First-principles data

| compound | space group | system | method | remark | result |
|---|---|---|---|---|---|
| surface reaction CH3N(CH2)CHCHN(CH2)CH3* → CH3N(CH2)CHCHN(CH2)CH2* + H* on the Ni-terminated δ-Ni2Si(100) surface (axes b < a < c) | - | - | r2SCAN+rVV10//rev-vdW-DF2 | not checked against measurements | reaction energy (each species adsorbed separately) 0.55 eV |
| H2O* dissociation to OH* + H* on the CoSi(100) surface exposing both Co and Si | - | - | optB88-vdW//rev-vdW-DF2 | the same calculation in rev-vdW-DF2 missed its lab check | activation barrier from the adsorbed reactant 0.90 eV; energy of the transition state relative to the gas-phase reactant 0.22 eV |
| Si–N bond rupture upon HF attack on the silicon nitride model compound Si(OH)3-N(SiH3)2 in aqueous media | - | explicit solvation by 3 further H2O, 1 mol dm⁻³ etchant, by an associative mechanism | ωB97M-V/SMD//B3LYP-D4 | this method missed its lab check; the change with temperature is unreliable; ωB97M-V's Si-N barriers are far below those from measured etch rates | Gibbs energy barrier at 80 °C (largest rise from the reactants or any minimum reached first) 74.0 kJ/mol; log10 of the Eyring rate per bond in s⁻¹ (80 °C, 1 mol/L of etchant) 1.9 |
| Cu | Fm-3m | W on Cu's site at the coherent twin boundary on (111) | DFT (r2SCAN) | this method missed its lab check | change in the fault energy per 1% of sites (estimated for a dilute random solution) 2.3 mJ/m² |
| conversion of SiHF2(GeH3) and H2O to SiF2(OH)(GeH3) and H2 in an aqueous medium | - | solutes in molecular (undissociated) form, 1 M in pure water, implicit solvation only | ωB97M-V/C-PCM//B3LYP-D4 | checked against only a few measurements | Gibbs energy of reaction at 25 °C -102.7 kJ/mol |
| 4H-SiC | - | C_i defect, 4H polytype, charge +2, Cs symmetry, local vibrational mode: the highest of 2, mainly a stretch of C-C | PBEsol at r2SCAN's lattice | - | harmonic wavenumber 1701 cm-1 |
| OH-terminated a-SiO2 with 2.8 HF/nm² adsorbed (rearranged structure) | - | removal of one surface atom as H2O(g), periodic surface cell, 1.45 nm² in area | r2SCAN+rVV10 | not checked against measurements; a rebuilt layer, which a real surface needn't reach; an upper bound; one patch of a glass that a learned potential made | removal energy (at the easiest site found, with any ligands taken from the surface) 0.58 eV |
| S substituting for Si at the coincidence interface of B20 CoSi(001) with two sheets of graphene | - | one solute per 0.77 nm² of interface, 4:15 surface-cell match, rotation angle 15°, graphene under 0.8% and -3% in-plane strain | r2SCAN+rVV10 | the same calculation in r2SCAN missed its lab check; an idealized interface, with no sites tried inside the graphene; may not be fully relaxed; the host has moments that may be an artifact; the interface was relaxed in a higher electronic state | Rice-Wang change in the work of separation per solute atom (negative if embrittling) (solute on the CoSi fracture surface) -0.06 eV; change in the work of separation per area (solute on the CoSi fracture surface) -0.01 J/m² |
| aminated (001) surface of monoclinic HfO2, with 3.8 bridging NH2 and 3.8 bridging OH per nm² | - | etch step *Hf + *NH2 + HF(g) → *Hf-F + NH3(g) (HF turning NH2 into NH3), periodic surface cell, 1.06 nm² in area | HSE06-D3(BJ)//r2SCAN+rVV10 | not checked against measurements; a better way to the gas may need less; no saddle was found; the barrier from the intact adsorbed state is unknown; the surface is metastable, as it has a lower form | overall barrier (largest rise from any state to a later one, desorption included) 1.17 eV |
| wurtzite-type Al0.75Sc0.25N with lutetium substituted on 4.17% of the cation sites | - | zero external stress, random alloy modelled by one Al34Sc12Lu2N48 SQS | DFT (LDA) | not checked against measurements | lattice constant a 3.227 Å; lattice constant c 4.955 Å |
| α-Al2O3 | R-3c | Ge on Al's site next to Si on Al's site, charge 0 | DFT (r2SCAN) | such values missed their lab check, which had only other elements | initial-state Al 2p binding-energy shift from the perfect crystal (mean over 2 atoms 2.8 Å from the defect's centre) 0.04 eV; initial-state Al 2p binding-energy shift from the perfect crystal (mean over 3 atoms 3.0 Å from the defect's centre) -0.02 eV |
| gaseous BMe2(NH3) | - | name: amminedimethylboron | binary-encounter-Bethe (BEB) theory on Hartree-Fock orbitals with an ωB97M-V threshold | not checked against measurements | total electron-impact ionization cross section at 8 eV 0.955 Å²; total electron-impact ionization cross section at 10 eV 1.51 Å²; total electron-impact ionization cross section at 12 eV 1.99 Å²; total electron-impact ionization cross section at 15 eV 3.18 Å²; total electron-impact ionization cross section at 20 eV 5.64 Å²; total electron-impact ionization cross section at 30 eV 9.20 Å² |